Crystal  Symmetry  Theory  Result
Ta5MoSi2  P-4m2  PBEsol+DMFT  largest lasting moment of a d shell in the paramagnet 0.092 μB; largest instantaneous moment of a d shell 1.734 μB; mass enhancement of the quasiparticles 1.017
SrAg3Ga  I4mm  GGA-PBEsol  elastic constant C33 74.46 GPa; elastic constant C44 13.07 GPa; Drude plasma energy (mean over directions) 4.987 eV; Drude plasma energy (in the basal plane) 5.320 eV; Drude plasma energy (along c) 4.243 eV; resistivity times mean free path, ρλ (mean over directions) 14.61 10⁻¹⁶ Ω m²
AgInSn2  Pmm2  optB88-vdW  mean Fermi velocity 8.962 10⁵ m/s
ZrZnAl2  P4/mmm  PET-OMat-S (machine-learned potential)  volume 17.0 Å³ per atom